Calculated properties

Crystal  System  Theory  Remark  Result
SiHBr2* decomposition to SiBr2* + H* on the Si termination of C49-TiSi2(021) in the a < c < b cell setting  -  rev-vdW-DF2  -  Si-H distance in the transition state (breaking bond) 2.21 Å; magnitude of the transition state's imaginary frequency (rigid slab) 212 cm-1; net Bader charge on the adsorbate in the transition state -0.80 e; zero-point correction to the forward barrier -0.07 eV
TiSi(210) surface reaction SiHCH3* → SiCH3* + H* (Si-terminated slab, cell edges b < c < a)  -  rev-vdW-DF2  -  Si-H distance in the transition state (breaking bond) 2.11 Å; magnitude of the transition state's imaginary frequency (rigid slab) 448 cm-1; net Bader charge on the adsorbate in the transition state -0.62 e; zero-point correction to the forward barrier -0.10 eV
SiH4* + Cl* → SiH3* + HCl* on Rh(111) predosed to 4.0 Cl per nm²  slab cell with a surface area of 1.01 nm²  rev-vdW-DF2  the saddle has no imaginary mode on a rigid slab; a lower path, on which other bonds change too, may exist; DFT didn't follow the whole path  Si-H distance in the transition state (breaking bond) 1.54 Å; H-Cl distance in the transition state (forming bond) 3.08 Å; net Bader charge on the adsorbate in the transition state -0.26 e; zero-point correction to the forward barrier 0.00 eV
dissociation of adsorbed SiH2N(CH3)2 to adsorbed SiHN(CH3)2 and H on Sc/Si-terminated ScSi(010) (unit cell with c < a < b)  -  rev-vdW-DF2  the program warned about an electronic state  Si-H distance in the transition state (breaking bond) 1.83 Å; magnitude of the transition state's imaginary frequency (rigid slab) 70 cm-1; net Bader charge on the adsorbate in the transition state -1.11 e; zero-point correction to the forward barrier -0.09 eV
reaction SiH2N(C(CH3)(NCH(CH3)2))(CH(CH3)2)* → SiHN(C(CH3)(NCH(CH3)2))(CH(CH3)2)* + H* on Ni/Si-terminated NiSi(010) (axes b < a < c)  -  rev-vdW-DF2  -  Si-H distance in the transition state (breaking bond) 2.17 Å; magnitude of the transition state's imaginary frequency (rigid slab) 511 cm-1; net Bader charge on the adsorbate in the transition state -1.02 e; zero-point correction to the forward barrier -0.07 eV
SiH2OH* → SiHOH* + H* on Ru/Si-terminated RuSi(110) with the CsCl structure  -  rev-vdW-DF2  -  Si-H distance in the transition state (breaking bond) 3.53 Å; magnitude of the transition state's imaginary frequency (rigid slab) 459 cm-1; net Bader charge on the adsorbate in the transition state 0.20 e; zero-point correction to the forward barrier -0.09 eV
the reaction SiHOC(CH3)(CHC(CH3)(O))* → SiOC(CH3)(CHC(CH3)(O))* + H* on Co(0001)  -  rev-vdW-DF2  -  Si-H distance in the transition state (breaking bond) 2.00 Å; magnitude of the transition state's imaginary frequency (rigid slab) 567 cm-1; net Bader charge on the adsorbate in the transition state -0.40 e; zero-point correction to the forward barrier -0.07 eV
H abstraction from SiH2N(C(CH3)(NCH3))(CH3)* by the Si-terminated NiSi2(111) surface to give SiHN(C(CH3)(NCH3))(CH3)* and H*  -  rev-vdW-DF2  -  Si-H distance in the transition state (breaking bond) 1.69 Å; magnitude of the transition state's imaginary frequency (rigid slab) 615 cm-1; net Bader charge on the adsorbate in the transition state -0.27 e; zero-point correction to the forward barrier -0.06 eV
SiH2Cl_ads → SiHCl_ads + H_ads on silicon-terminated NbSi2(10-12)  -  rev-vdW-DF2  -  Si-H distance in the transition state (breaking bond) 2.02 Å; magnitude of the transition state's imaginary frequency (rigid slab) 455 cm-1; net Bader charge on the adsorbate in the transition state -0.61 e; zero-point correction to the forward barrier -0.07 eV
the reaction SiH4* + Cl* → SiH3* + HCl* on Si-terminated tetragonal MoSi2(112)  -  rev-vdW-DF2  -  Si-H distance in the transition state (breaking bond) 1.80 Å; H-Cl distance in the transition state (forming bond) 1.70 Å; magnitude of the transition state's imaginary frequency (rigid slab) 800 cm-1; net Bader charge on the adsorbate in the transition state -0.38 e; zero-point correction to the forward barrier -0.09 eV
the reaction SiH3N(C(CH3)(NCH(CH3)2))(CH(CH3)2)* → SiH2N(C(CH3)(NCH(CH3)2))(CH(CH3)2)* + H* on Co/Si-terminated CoSi(100)  -  rev-vdW-DF2  it probably has a faster way to split  Si-H distance in the transition state (breaking bond) 2.06 Å; magnitude of the transition state's imaginary frequency (rigid slab) 351 cm-1; net Bader charge on the adsorbate in the transition state -0.25 e; zero-point correction to the forward barrier -0.06 eV
loss of one H atom from adsorbed SiH2F2 to the Ir(211) surface, leaving SiHF2* and H*  -  rev-vdW-DF2  it probably has a faster way to split; the saddle is mainly another motion than the bond's breaking  Si-H distance in the transition state (breaking bond) 1.48 Å; magnitude of the transition state's imaginary frequency (rigid slab) 54 cm-1; net Bader charge on the adsorbate in the transition state -0.03 e; zero-point correction to the forward barrier 0.00 eV
surface reaction SiHCl2_ads → SiCl2_ads + H_ads on CoSi2(110), Co/Si termination  -  rev-vdW-DF2  -  Si-H distance in the transition state (breaking bond) 2.21 Å; magnitude of the transition state's imaginary frequency (rigid slab) 444 cm-1; net Bader charge on the adsorbate in the transition state -0.11 e; zero-point correction to the forward barrier -0.06 eV
dissociation of adsorbed SiH2I into adsorbed SiHI and an adsorbed H atom on Si-terminated PtSi(011) (axes b < a < c)  -  rev-vdW-DF2  -  Si-H distance in the transition state (breaking bond) 1.91 Å; magnitude of the transition state's imaginary frequency (rigid slab) 43 cm-1; net Bader charge on the adsorbate in the transition state -0.12 e; zero-point correction to the forward barrier -0.06 eV
the reaction SiHCl2* → SiCl2* + H* on Cu(111)  -  rev-vdW-DF2  -  Si-H distance in the transition state (breaking bond) 2.17 Å; magnitude of the transition state's imaginary frequency (rigid slab) 636 cm-1; net Bader charge on the adsorbate in the transition state -0.11 e; zero-point correction to the forward barrier -0.08 eV
the reaction SiHN(C(CH3)(NCH3))(CH3)* → SiN(C(CH3)(NCH3))(CH3)* + H* on Ni(111)  -  rev-vdW-DF2  -  Si-H distance in the transition state (breaking bond) 1.95 Å; magnitude of the transition state's imaginary frequency (rigid slab) 490 cm-1; net Bader charge on the adsorbate in the transition state -0.21 e; zero-point correction to the forward barrier -0.11 eV
the reaction Si2H6* → SiH3SiH2* + H* on Si-terminated tetragonal WSi2(112)  -  rev-vdW-DF2  -  Si-H distance in the transition state (breaking bond) 1.60 Å; magnitude of the transition state's imaginary frequency (rigid slab) 185 cm-1; net Bader charge on the adsorbate in the transition state -0.19 e; zero-point correction to the forward barrier -0.09 eV
reaction SiH3(a) → SiH2(a) + H(a) on RhSi(011) in the MnP structure with Si termination (axes b < a < c)  -  rev-vdW-DF2  -  Si-H distance in the transition state (breaking bond) 1.99 Å; magnitude of the transition state's imaginary frequency (rigid slab) 214 cm-1; net Bader charge on the adsorbate in the transition state -0.10 e; zero-point correction to the forward barrier -0.04 eV
reaction SiH4* → SiH3* + H* on Ni-terminated δ-Ni2Si(100) (axes b < a < c) precovered with 1.9 (EtCp) per nm²  slab cell with a surface area of 1.57 nm²  rev-vdW-DF2  -  Si-H distance in the transition state (breaking bond) 2.16 Å; magnitude of the transition state's imaginary frequency (rigid slab) 309 cm-1; net Bader charge on the adsorbate in the transition state -0.09 e; zero-point correction to the forward barrier -0.04 eV
the reaction Si2H6* + Br* → SiH3SiH2* + HBr* on Si-terminated TaSi2(10-12)  -  rev-vdW-DF2  -  Si-H distance in the transition state (breaking bond) 2.69 Å; H-Br distance in the transition state (forming bond) 1.77 Å; magnitude of the transition state's imaginary frequency (rigid slab) 708 cm-1; net Bader charge on the adsorbate in the transition state -0.68 e; zero-point correction to the forward barrier -0.11 eV
the reaction SiHF* → SiF* + H* on Mo(110)  -  rev-vdW-DF2  -  Si-H distance in the transition state (breaking bond) 2.09 Å; magnitude of the transition state's imaginary frequency (rigid slab) 407 cm-1; net Bader charge on the adsorbate in the transition state -0.50 e; zero-point correction to the forward barrier -0.05 eV
H transfer to the surface, SiHOC(CH3)(CHC(CH3)(O))* → SiOC(CH3)(CHC(CH3)(O))* + H*, on Ru(0001)  -  rev-vdW-DF2  -  Si-H distance in the transition state (breaking bond) 2.08 Å; magnitude of the transition state's imaginary frequency (rigid slab) 340 cm-1; net Bader charge on the adsorbate in the transition state -0.42 e; zero-point correction to the forward barrier -0.07 eV
H transfer from adsorbed cyclo[CH(SiH)CHCHCHCH] to the Si-terminated IrSi(011) surface (indexed with b < a < c) to form adsorbed cyclo[CH(Si)CHCHCHCH]  -  rev-vdW-DF2  -  Si-H distance in the transition state (breaking bond) 2.23 Å; magnitude of the transition state's imaginary frequency (rigid slab) 310 cm-1; net Bader charge on the adsorbate in the transition state -0.31 e; zero-point correction to the forward barrier -0.05 eV
the reaction SiH2Cl* → SiHCl* + H* on Si-terminated HfSi(210) (axes b < c < a)  -  rev-vdW-DF2  -  Si-H distance in the transition state (breaking bond) 2.02 Å; magnitude of the transition state's imaginary frequency (rigid slab) 765 cm-1; net Bader charge on the adsorbate in the transition state -0.72 e; zero-point correction to the forward barrier -0.07 eV